NaHg₂UCl₆ (space group Fm3̄m)
functional: r2SCAN+U
electron density of states mass: 7.2 m_e
effective density of conduction states at 300 K: 4.8e+20 per cm³
distance to the next conduction band of its spin: 0.00 eV
distance to the conduction bottom of the other spin: 0.58 eV
hole mass: 2.5 m_e
hole density of states mass: 7.2 m_e